Computed values

## In<sub>2</sub>Zr (space group Fddd)
HSE06 results
lowest optical phonon frequency at Γ (imaginary shown as negative): -56.99 cm⁻¹

## Zn<sub>2</sub>RhV<sub>5</sub> (space group P-4m2)
PBEsol results
lowest optical phonon frequency at Γ (imaginary shown as negative): 133.7 cm⁻¹

## MgHg3S2Se2 (space group R3m)
MACE-MPA-0 (machine-learned potential) results
lowest optical phonon frequency at Γ (imaginary shown as negative): -96.01 cm⁻¹

## B19 IrMo (space group Pmma), +2% biaxial strain in the (001) plane
MACE-MPA-0 (machine-learned potential) results
lowest optical phonon frequency at Γ (imaginary shown as negative): 97.40 cm⁻¹

## ZrV<sub>2</sub>S<sub>5</sub>Te (space group P3m1)
rVV10 results
lowest optical phonon frequency at Γ (imaginary shown as negative): 17.49 cm⁻¹

## SiGe (space group P3m1)
GFN1-xTB (tight binding) results
lowest optical phonon frequency at Γ (imaginary shown as negative): 51.14 cm⁻¹

## NaCuSe (space group Cmcm)
PBEsol results
lowest optical phonon frequency at Γ (imaginary shown as negative): 33.08 cm⁻¹
average electronic part of the relative permittivity: 6.541
directionally averaged long-wavelength refractive index: 2.558

## GeSc<sub>2</sub>SeTe<sub>3</sub> (space group R3m)
r2SCAN+rVV10 results
lowest optical phonon frequency at Γ (imaginary shown as negative): 26.75 cm⁻¹

## BiLi<sub>4</sub>Cs<sub>2</sub>Sb (space group Pmm2)
r2SCAN+D4 results
lowest optical phonon frequency at Γ (imaginary shown as negative): 32.21 cm⁻¹

## AlVO4 (space group F-43m)
PBEsol results
lowest optical phonon frequency at Γ (imaginary shown as negative): 24.68 cm⁻¹
average electronic part of the relative permittivity: 2.563
directionally averaged long-wavelength refractive index: 1.601
birefringence (n<sub>e</sub> − n<sub>o</sub>): 0.000

## BaAu2In2 (space group I4/mmm)
PET-OMAD-S (machine-learned potential) results
lowest optical phonon frequency at Γ (imaginary shown as negative): 48.55 cm⁻¹

## Ti3MoCuNi (space group I4/mmm), +2% biaxial strain in the (110) plane, other dimensions held
EAM (force field) results
lowest optical phonon frequency at Γ (imaginary shown as negative): 71.46 cm⁻¹